Calculated properties

The reaction Al* + F* + Si(CH3)3(OCH3)(g) → Al(OCH3)* + SiF(CH3)3(g) at a top Al atom (originally bonded to 3 N and 3 F) on AlN(0001) with 3 F per 4 outermost Al atoms (surface unit cell of 1.33 nm²) was studied in HSE06-D3(BJ)//r²SCAN+rVV10 (remark: not checked against measurements; the polar slab has an unscreened field), where its ΔE of ligand uptake equals -0.90 eV.

Within DFT-r2SCAN, a Si dangling bond (backed by three Si) near the interface of SiO2 on Si(001) (model 3) (0.8 Å into the Si from interface 2, total charge 0, reaction: Si• + HF → Si-F + H) (remark: one path at one site in one model; the released atom ends up bonded, not free; not checked against measurements) is found to have a forward reaction barrier of 1.04 eV.

Within optB88-vdW on rev-vdW-DF2 geometries, an ordered monolayer of the thiol C11H24OS (R-SH → RS* + ½ H2, R = 11-hydroxyundecyl) on unfunctionalized NiAl(110) (coverage 4.33 molecules nm⁻², 1 per surface cell) (remark: not checked against measurements) is found to have an energy change per molecule on reaction of the gas with the uncoated surface (negative if energy is released) of -2.47 eV.

The As_i defect in zinc-blende ZnS (F-43m, no. 216) was studied in DD-RSH-CAM, where its d_min(As–S), q = +1 equals 2.26 Å, its d_min(As–S), q = 0 equals 2.17 Å and its d_min(As–S), q = -1 equals 2.20 Å.

Within PBEsol with a finer k-mesh on r²SCAN+rVV10 geometries, the short-circuited CoSi2/o-Hf0.5Zr0.5O2/CoSi2 heterostructure (polar Pca2_1 phase, Si-terminated electrodes, all layers (001)-oriented) (12-cation-layer single-domain film, chemically ordered alloy, fluorite-type CoSi2 electrodes strained to match it, atomically abrupt interfaces, cubic fluorite as the polarization reference) (remark: the same calculation in r2SCAN+rVV10 missed its lab check; the electrode is strained by up to 5.1%; includes any change in the interface's bonding) is found to have an electron barrier change ΔΦn upon polarization switching (away from the electrode minus toward it) of -0.04 eV.

the reaction Ru(acac)2(CO)2* → Ru(acac)2(CO)* + CO* on Ru(10-15) precovered with 1.2 acac per nm² (1.69 nm² cell, acac: acetylacetonate) was studied in harmonic transition-state theory on rev-vdW-DF2 (remark: this method missed its lab check on clean surfaces' barriers; any barrier to entering the layer is left out; may be too fast, as any rise to the separated fragments isn't counted), where its log10 of the unblocked reaction probability per gas-surface encounter at 300 °C (no blocking by the layer) equals 0.0.

a single Cu adatom on monolayer h-BN under 3% of biaxial tension was studied in transition-state theory on PBEsol with r²SCAN+rVV10's prefactor (remark: the same calculation in r2SCAN+rVV10 missed its lab check on barriers; only a scale, as the barrier is under 3 kT), where its surface-diffusion hop rate per path, lowest-barrier direction, 250 °C equals 9.3e+10 s⁻¹ and its surface-diffusion hop rate per path, lowest-barrier direction, 400 °C equals 1.7e+11 s⁻¹.

The band of the antisymmetric Mg-O stretch of O bonded to Hf and three Mg (one mode per cell) at the reacting site after the step O-H* + Hf(NMe2)4 → O-Hf(NMe2)3* + HNMe2 on hydroxylated MgO(111), with 13.1 bridging OH per nm² (0.9 nm² supercell) was studied in rev-vdW-DF2 (remark: such values missed their lab check in r2SCAN+rVV10; the product may have lower forms; less sure, as it couples to atoms that were held), where its ν̃_harm equals 492 1/cm.

The Na_Ir defect in tetragonal IrO2 (iridium oxide) (P4_2/mnm, no. 136) was studied in optB86b-vdW on r²SCAN geometries (remark: not checked against measurements), where its solution energy of Na relative to bulk Na and bulk Ir equals -0.30 eV.

Within HSE06 on r²SCAN+rVV10 geometries, α-PbO2-type TiO2 with 1 B for Ti and 1 F for O in 16 formula units (lowest arrangement found, stress-free, space group P1) (remark: not checked against measurements; the α-PbO2-type cell's phonons weren't tested) is found to have a calculated band-gap energy of 4.20 eV.

Within HSE06 on r²SCAN geometries, an O atom (bonded to 2 Ga and 2 Zn; 2.57 Å from the defect) at an O vacancy holding one H (charge -1; as H on metal; the missing O was bonded to 1 Ga and 2 Zn; nearest metals Zn at 1.5 Å, Ga at 1.6 Å, Zn at 1.9 Å, Ga at 3.2 Å and Zn at 3.2 Å) in amorphous Ga-Zn mixed oxide with a molar Ga-to-Zn ratio of 1:2 (remark: such values missed their lab check; a learned potential made the glass; metals trap two of the electrons, and in HSE06 such forms are almost never as stable as charge +1) is found to have a nuclear quadrupole coupling constant C_Q of ¹⁷O of 2.90 MHz.

An O atom (bonded to 4 In at 2.06 to 2.43 Å) in amorphous In-Ga oxide (In:Ga = 2:1) (defect-free, quenched sample 4) was studied in DFT-r2SCAN (remark: such values missed their lab check; a learned potential made the glass), where its nuclear quadrupole coupling constant C_Q of ¹⁷O equals -4.26 MHz and its ηQ equals 0.23.

Within r²SCAN ΔSCF, an O atom (of a hydroxyl; neighbours Zn at 1.98 Å (which has 5 O), Zn at 2.19 Å (5 O), In at 2.28 Å (4 O); H at 0.976 Å; 0.98 Å from the defect) at interstitial H (charge -1; as a hydroxyl; nearest metals Zn at 2.5 Å, Zn at 2.7 Å, In at 2.7 Å, In at 3.0 Å and In at 3.0 Å) in amorphous In-Zn mixed oxide with a molar In-to-Zn ratio of 2:1 (remark: a learned potential made the glass; the structure isn't a minimum in HSE06; it may ionize in a larger cell; metals trap two of the electrons, and in HSE06 such forms are almost never as stable as charge +1; includes a lasting rearrangement of the glass; without the cell's charged background, about 0.2 eV higher per unit of positive charge) is found to have an O 1s core-level binding energy shift relative to the O average in the defect-free film of 0.87 eV.

the first saddle point for aqueous HF etching of the Si-C bond of Si(OH)3-CH3, modelling a low-k organosilicate (1 further explicit water, etchant at 1 mol/L, associative path; at this point: Si-F forms) was studied in B3LYP-D4/C-PCM, where its distance between the central Si and the leaving C equals 1.866 Å, its imaginary frequency (absolute value) equals 180 1/cm, its d(Si–F) of the forming bond equals 2.314 Å and its angle between the forming bond and the leaving-group bond equals 84 deg.

the oxygen interstitial (O_i) in the vicinity of the monolayer MoS2/a-Al2O3 interface (0.4 Å into the monolayer MoS2 from interface 1, bonded to 1 S at charge 0, bonded to 2 Al + 1 H at charge -2) was studied in HSE06+D3(BJ) (remark: one site in one model; the defect moves or rebonds away from this site; its depth differs with its charge; this method missed its lab check), where its isotropic part of the 17O hyperfine tensor at the atom with the largest spin, charge state -1 equals -49.4 MHz.

The Mg_C–N_C complex in cubic C (carbon) (Fd-3m, no. 227) (charge 0, spin 1/2, about Cs symmetry, nucleus: C with 4 C at 1.49 to 1.56 Å and 1 Mg at 2.53 Å, 1.49 Å from the atom with the most spin, mean of 2 alike) was studied in PBEsol on HSE06 geometries (remark: not a gapped ground state in this method), where its carbon-13 contact hyperfine coupling equals -9.63 MHz, its axial component b of the carbon-13 hyperfine tensor (A∥ = a + 2b) equals 1.93 MHz and its Voronoi atomic spin population ρ equals 0.011 electrons.

Within r²SCAN-D4/SMD//B3LYP-D4, the aqueous oxidation of the Si-Si bond of SiH(OH)-SiH2 in the ring SiH(OH)(SiH2)5 (a cluster model of amorphous silicon) by HO2⁻ (3 further explicit waters, etchant at 1 mol/L, multistep oxidation) (remark: this method missed its lab check) is found to have a Gibbs free energy of association of the separated reactants into the reactant complex at 25 °C of -19.4 kJ mol⁻¹, a Gibbs free energy change at 25 °C from the separated reactants to transition state 1 (Si-O bond-forming step) of 18.8 kJ mol⁻¹, a free energy of the adduct intermediate relative to the isolated reactants at 25 °C of -5.5 kJ mol⁻¹, a relative Gibbs energy of TS2 at 25 °C (forming Si-O, breaking Si-Si and O-O, transferring H, separated reactants = 0) of -19.2 kJ mol⁻¹ and a free energy of the product complex with respect to the isolated reactants at 25 °C of -520.1 kJ mol⁻¹.

Within r²SCAN+rVV10, S-covered 4H-SiC(11-20) (bare starting surface, 14.9 S nm⁻²) (surface unit cell of 1.07 nm²) (remark: a rebuilt layer, which a real surface needn't reach; this method missed its lab check on level shifts) is found to have a valence band edge of the top half of the slab, referenced to the vacuum level of -5.67 eV and a LUMO energy of the top half of the slab with respect to the vacuum level of -5.00 eV.

An O atom (bonded to 1 Ga and 3 Zn; to 1 Ga and 2 Zn without the defect; 3.01 Å from the defect) at an O vacancy holding one H (charge -1; as H on metal; the missing O was bonded to 1 Ga and 2 Zn; nearest metals Ga at 1.5 Å, Zn at 1.5 Å, Zn at 1.9 Å, Zn at 3.1 Å and Zn at 3.2 Å) in amorphous Ga-Zn mixed oxide with a molar Ga-to-Zn ratio of 1:5 was studied in HSE06 on r²SCAN geometries (remark: such values missed their lab check; a learned potential made the glass; it may ionize in a larger cell; metals trap two of the electrons, and in HSE06 such forms are almost never as stable as charge +1), where its nuclear quadrupole coupling constant C_Q of ¹⁷O equals 2.69 MHz.

a Ga vacancy near the Al2SiO5/GaN(0001) interface (1.5 Å deep in GaN from interface 2, the N-polar (000-1) face of GaN in contact with Al2SiO5, 4-fold N coordinated) was studied in DFT-HSE06 (remark: one site in one model; the defect moves or rebonds away from this site), where its integrated spin density in charge state +4 equals 1 μB, its shortest N-N distance across the vacancy in charge state +4 equals 1.26 Å and its peak single-atom spin from Hirshfeld population analysis, on N, in the +4 charge state equals 0.77 μB.

Within dielectric-dependent r²SCAN hybrid on r²SCAN geometries, Sb on P's site at the P core of the 30° Shockley partial in InP (F-43m) (Burgers vector 1/6⟨112⟩, line along ⟨110⟩, glide plane (111), core structure: glide set, with its core atoms paired along the line, one defect per 16.7 Å of line) (remark: the same calculation in r2SCAN missed its lab check in Si) is found to have an Eb to the dislocation (q = 0, Eb > 0 attractive) of 0.28 eV.

The Ca_Hf–Nb_Hf complex in monoclinic hafnium oxide (P2_1/c, no. 14) (most favourable atomic arrangement for each defect charge) was studied in DFT-HSE06 (remark: the supercell may bias an open shell's anisotropy; not checked against measurements), where its defect level E(-1/-2) − Ev, hydrostatic strain with ΔV/V₀ = -1.5% equals 4.344 eV, its defect level E(-1/-2) − Ev, hydrostatic strain with ΔV/V₀ = +1.5% equals 4.230 eV, its ε(-1/-2) − E_VBM at -2% biaxial (001) strain equals 4.453 eV, its ε(-1/-2) − E_VBM at +2% biaxial (001) strain equals 4.162 eV, its thermodynamic transition level ε(-1/-2) relative to the valence band maximum, uniaxial stress along [100] giving -1% strain equals 4.329 eV and its thermodynamic transition level ε(-1/-2) relative to the valence band maximum, uniaxial stress along [100] giving +1% strain equals 4.227 eV.

Within LC-ωPBE-D3(BJ)/SMD//B3LYP-D4, H2O2/HF oxidation of the Ge-Ge bond in GeH(GeH3)(OH)-GeH3, a cluster model of germanium, in water (3 more explicit waters, c(etchant) = 1 mol/L, etchant preassembled, oxidation in multiple steps) (remark: this method missed its lab check; the change with temperature is unreliable; ωB97M-V's barriers for Ge and SiGe are far above those from measured etch rates) is found to have a log₁₀(k_TST/s⁻¹) per bond (80 °C, [preassociated etchant] = 1 M) of -11.3.

An O atom (of a hydroxyl; neighbours Ga at 1.87 Å (which has 5 O), In at 2.19 Å (6 O); H at 1.040 Å; 1.04 Å from the defect) at interstitial H (charge +1; as a hydroxyl; nearest metals Ga at 2.3 Å, Ga at 2.5 Å, In at 2.5 Å, Ga at 2.6 Å and Ga at 3.0 Å) in amorphous In-Ga oxide (In:Ga = 1:5) was studied in r²SCAN ΔSCF (remark: a learned potential made the glass; without the cell's charged background, about 0.2 eV higher per unit of positive charge), where its O 1s core-level binding energy shift relative to the O average in the defect-free film equals 0.20 eV.

Within r²SCAN-D4//ωB97X-D3(BJ), the initial complex of Al(CH3)2Cl with SiH2I2 on the gas-phase ligand-exchange pathway to Al(CH3)ClI + SiH2ICH3 (S = 0) (remark: not checked against measurements) is found to have an enthalpy relative to the separated reactants at 298 K of -29.3 kJ mol⁻¹.

A surface Ge atom (bonded to 4 Ge, and to Zr of the adsorbate; 1.7 Å below the adsorbate-free surface's top heavy atom) beside the adsorbed product of the step Zr(NMe2)4 → Zr(NMe2)3* + NMe2* on bare Ge(100) p(2×2) surface with tilted dimers (0.78 nm⁻² coverage) was studied in r²SCAN ΔSCF on r²SCAN+rVV10 geometries (remark: its lab check passed, but had no case like this; a 3p hole stands in for the 3d one; the product may have lower forms), where its Ge 3d5/2 binding energy (referenced to the vacuum level of the adsorbate-free surface, calibrated to one measured line) equals 33.76 eV, its Ge 3d5/2 chemical shift referenced to the substrate's own Ge 3d5/2 line equals -0.04 eV, its Ge 3d5/2 initial-state shift vs. the substrate line equals -0.06 eV and its Ge 3d5/2 final-state shift vs. the substrate line equals 0.02 eV.

Within DFT-r2SCAN, Co replacing Al at the Σ9 (221) symmetric tilt boundary about [1-10] in CsCl-type RuAl (one segregated atom for every 0.80 nm² of boundary) (remark: not checked against measurements) is found to have a min E_seg vs. substitutional solute in bulk RuAl (E_seg < 0: segregation favored) of -0.19 eV.

A free-standing 1.2 nm thick (10-10) film of Al3Ir (P63/mmc) (10 atomic layers, both faces Al-terminated, 300 K, current along [1-210]) was studied in PBEsol on rescaled r²SCAN geometries (remark: not checked against measurements; partly reconstructed from the ideal cut), where its Sharvin conductance per unit width with EF shifted by -0.2 eV equals 5.42 G₀/nm, its Sharvin conductance per unit width with EF shifted by -0.1 eV equals 5.58 G₀/nm, its Sharvin conductance per unit width with EF shifted by +0.1 eV equals 5.71 G₀/nm and its Sharvin conductance per unit width with EF shifted by +0.2 eV equals 5.48 G₀/nm.

Hf diffusion along the coincidence interface of Rh(111) with Ti-terminated TiN(111) (matched at 16:13 surface cells, rotated by 13.9°, TiN strained by -0.4% and -0.4%) was studied in RPBE (remark: the same calculation in r2SCAN missed its lab check; an idealized interface; metastable, as the host can rebuild around the defect), where its energy barrier for migration along [-101] of the pair formed by Hf on a Rh site and a Rh vacancy equals 1.74 eV and its energy barrier for migration along [1-21] of the pair formed by Hf on a Rh site and a Rh vacancy equals 1.74 eV.

The Sn_Si–Sn_Si complex in quartz (silica) (P3_221, no. 154) (charge -1, spin 1/2, about C1 symmetry, nucleus: O with 1 Si at 1.60 Å and 1 Sn at 1.97 Å, 3.86 Å from the atom with the most spin) was studied in DFT-HSE06 (remark: a lower, rearranged state exists), where its PAW-sphere p spin population of the atom equals 0.071 electrons.

AlH3(N(CH3)3) adsorbed on Al/Co-terminated CoAl(110) precovered with 3.3 PF3 per nm² (0.91 nm² surface supercell) was studied in r²SCAN+rVV10//rev-vdW-DF2 (remark: the same calculation in rev-vdW-DF2 missed its lab check on clean surfaces; the slab's lower magnetic state isn't used), where its adsorption energy ΔE_ads (exothermic negative) equals -3.91 eV.

Within a mean-field microkinetic model on optB88-vdW//rev-vdW-DF2 (worse than guessing on published processes), the thermal ALD process for Mo5Si3 with Mo(C6H6)2 as the first precursor and SiH3Cl as the second reactant on Si-terminated Mo5Si3(110) (doses: 10 Pa for 2 s then 100 Pa for 10 s, with 5 s purges) (remark: this model missed its lab check; the model has no sink for the precursor's carbon, so any that stays limits growth; no growth of Mo5Si3, with solid SiC favoured; that may be false, as this functional puts deposition too far uphill) is found to have a net Mo deposition per ALD cycle at 400 °C of 0.00 atoms/nm² and a net Si deposition per ALD cycle at 400 °C of 0.00 atoms/nm².